Computed values

| compound | space group | case | functional | calculated band gap [eV] |
|---|---|---|---|---|
| Co4 Mn1 Ni4(1 0 0) slab | I4/mmm | 14.8 Å slab | DFT (r2SCAN) | 0.0 |